First-principles data

Ca15YBiSi7O32 [Pm]; a learned potential, on a structure that the potential relaxed and DFT didn't; E$_{f}$ (MLIP energy and geometry, not DFT-relaxed) -3.331 eV per atom; MLP-predicted formation energy with respect to competing phases for a structure relaxed by the MLP only, without DFT 42 meV/atom